DFT results

Calculations on Al_Mo in C1 Ga2 Mo2 [#194] (1 out of 16) with PBEsol yield a D(E) averaged from about 0.4 eV below to about 0.4 eV above EF of 0.414 states/eV per atom.
With rVV10, we obtain for Ru1 Sc2 Zn4 [#129] a D(E) averaged from about 0.4 eV below to about 0.4 eV above EF of 0.313 states/eV per atom.